First-principles data

formula & space group & method & remark & mean Fermi speed [10⁵ m/s] \\
\hline
Ag2Sn & I4/mmm & OFR2 & doubtful & 9.501 \\